Simulation summary

Si3N4, lattice N atom given an initial recoil energy, one simulation in a 182-atom β-Si3N4 cell at 0 K, 20.6 eV transferred to an atom outside the threefold axes with 3 bonds to Si, driving it away from one partner approx. 3° off their bond line, 54° from the direction of a bonded neighbour, polar angle 93° from c, N atom at forward distance 4.2 Å and lateral offset 0.2 Å | r²SCAN molecular dynamics | PKA displacement at t = 2.72 fs: 0.45 Å | PKA displacement at t = 3.44 fs: 0.56 Å | PKA displacement at t = 5.79 fs: 0.89 Å | PKA displacement at t = 8.5 fs: 1.22 Å | PKA displacement at t = 11.61 fs: 1.54 Å | PKA displacement at t = 17.96 fs: 2.09 Å
Al2O3, lattice O atom given an initial recoil energy, corundum structure, PKA coordinated by 4 Al, 190-atom supercell at 0 K, recoil direction [-0.77 -0.23 1 0.05], 53° from the direction to a bonded neighbor, impact parameter 0.6 Å with the O atom 2.5 Å ahead, single trajectory, PKA energy 24.8 eV | r²SCAN molecular dynamics | PKA displacement at t = 27.83 fs: 2.51 Å | PKA displacement at t = 42.07 fs: 2.93 Å | PKA displacement at t = 63.65 fs: 2.91 Å | PKA displacement at t = 92.97 fs: 2.67 Å | PKA displacement at t = 139.11 fs: 2.29 Å | PKA displacement at t = 210.23 fs: 2.48 Å